Simulation summary

According to r2SCAN, a Cd$_\text{Ag}$ center (site 1 of 4) in Ag$_5$Al$_7$ [Pm, No. 6] (1 in 10) has a density of states within about 0.4 eV of the Fermi level of 0.294 states/eV per atom.
At the LDA level, a (111) film of Cu2P (about 12 Å thick) shows a work function of 5.00 eV.
According to HSE12s, the (001) surface of Fe2GeO5 [Cmcm] (14.2 Å film) has a largest spin moment on one atom of 4.230 μB.
At the PBEsol level, a Ba$_\text{La}$ center in LaAlO$_3$ (lanthanum aluminate) [I4/mcm, No. 140] (25% Ba) shows a lattice constant a of 5.374 Å, a lattice constant c of 7.601 Å, a mean distance from the doped site to its 12 nearest neighbours of 2.731 Å and a change in volume per atom of 1.803 %.
According to r2SCAN+rVV10, a Pt$_\text{Ta}$ center in trirutile Ta$_2$VO$_6$ (1 in 8) (remark: not the ground state) has a substitution energy of 7.09 eV.
At the PBEsol level, Y$_2$Se$_3$ (yttrium(III) selenide) [R-3c, No. 167] shows an energy of formation of -1.86 eV per atom.
According to PBEsol, the (110) surface of NaAg2Cl3 [I4/mmm] (11.0 Å film) has a calculated band gap of 1.57 eV.
According to HSE06, the BaGeAs$_2$(110) surface [I-42d, No. 122] (13.2 Å film) has a mean distance to the nearest neighbour of 2.606 Å, a distance between the film's outermost nuclei of 11.82 Å and a shortest distance between two atoms of 2.276 Å.
At the HSE06 level, the (110) surface plane of CsBH$_4$ (cesium borohydride) [F-43m, No. 216] (12.8 Å film) shows a distance between the film's outermost nuclei of 12.19 Å and a shortest distance between two atoms of 1.225 Å.
According to PBEsol, an Au$_\text{Pd}$ center (4-fold site) in Ca$_2$MgPd$_3$As$_4$ [P-4m2, No. 115] (1 in 12) has a density of states within about 0.4 eV of the Fermi level of 0.357 states/eV per atom.
At the PBEsol level, a Fe$_\text{Pd}$ center in SrZrPdTe$_3$ [P2$_1$/m, No. 11] (1 in 4) (remark: doubtful: the moment doesn't fit the electron count, so bands are partly filled on this k-mesh) shows a net spin moment of the cell of 2.217 μB and a largest spin moment on one atom of 2.468 μB.
According to r2SCAN, a neutral V$_\text{P}$ center (site 2 of 3) in Ga$_6$NP$_5$ [C222, No. 21] (24-atom cell, from the pure elements) has a defect formation energy of 3.26 eV.
According to r2SCAN, an In$_\text{Zn}$ center (8-fold site) in CaCu$_2$Zn$_9$ [P6/mmm, No. 191] (1 in 27) has a substitution energy of -0.20 eV.
According to HSE06, the Sc$_4$Pd$_5$Ag(110) surface [P4/mmm, No. 123] (4.7 Å film) (remark: doubtful: it includes the strain energy of another functional's geometry) has a surface energy of 1.18 J/m².
At the HSE06 level, the TaCu$_2$Al(110) surface [P4mm, No. 99] (4.0 Å film) shows a work function of 4.31 eV.
According to r2SCAN+rVV10, the (100) surface of Ba4PI5 [C2/m] (10.1 Å film) (remark: doubtful: it includes the strain energy of another functional's geometry) has a surface energy of 0.15 J/m².
According to r2SCAN+D3(BJ), an Ag$_\text{In}$ center in monoclinic indium germanate (1 in 6) has a substitution energy of 5.94 eV.
According to LDA, Ca3Mg2Al7 [C2/m] has a density of states within about 0.4 eV of the Fermi level of 0.413 states/eV per atom.
According to WC, Sn substituting for V in AlVO4 [C2/m] (1 in 6) has a calculated widest gap near the Fermi level of 1.616 eV and a calculated gap between filled and empty levels of 0.271 eV.
According to vdW-DF-C09, a Zn$_\text{Ag}$ center (site 3 of 4) in Au$_5$Ag$_4$In$_6$ [Cm, No. 8] (1 in 12) (remark: doubtful: it includes the strain energy of another functional's geometry) has a substitution energy of -0.39 eV.
According to r2SCAN+rVV10, WCo$_2$Al [P4/mmm, No. 123] has an energy of formation of -0.19 eV per atom.
According to MACE-MPA-0 (machine-learned potential), Mg$_2$La$_2$BiSbO [Cmcm, No. 63] has a shear modulus (Hill average) of 27.58 GPa, a Young's modulus (Hill average) of 71.17 GPa, a highest zone-centre vibration of the computed cell of 270.2 cm⁻¹, an energy of mixing from Mg2La2Sb2O and Mg2La2Bi2O in the I4/mmm structure of 6.756 meV/atom, a Poisson's ratio (Hill average) of 0.290 and a longitudinal speed of sound in a polycrystal of 3.774 km/s.
According to HSE06, the (100) surface of Sb6S2Te7 [C2/m] (8.3 Å film) has a surface energy of 0.10 J/m².
At the r2SCAN+D3(BJ) level, MgSn$_2$O$_3$ [Pmm2, No. 25] shows a volume of 17.1 Å³ per atom.